formula & symmetry & case & method & remark & result \\
\hline
InP (indium phosphide) & - & complex formed by a substitutional Si impurity at the In site and a substitutional Cd impurity at the In site, charge 0, atom: Cd with 4 P at 2.54 to 2.61 Å, part of the defect & HSE06 ΔSCF on r2SCAN geometries & such values missed their lab check, which had only other elements; one k-point can split like atoms by about 0.3 eV & Cd 3d XPS chemical shift vs. Cd on the In site (q = -1) 0.33 eV \\
zinc-blende CdTe & F-43m & F on Te's site, charge -1, atom: Cd with 1 Cd at 2.78 Å, 3 Te at 2.98 to 3.19 Å and 1 F at 3.16 Å, 2.1 Å from the defect & HSE06 ΔSCF on r2SCAN geometries & such values missed their lab check, which had only other elements & Cd 3d binding energy shift with respect to the pristine bulk -0.65 eV \\
GaN (gallium nitride) & - & complex formed by a substitutional Cd impurity at the Ga site and a substitutional Al impurity at the Ga site, charge -1, atom: Cd with 4 N at 2.18 to 2.19 Å, part of the defect & PBEsol ΔSCF on r2SCAN geometries & such values missed their lab check, which had only other elements & Cd 3d XPS chemical shift vs. Cd on the Ga site (q = -1) 0.03 eV \\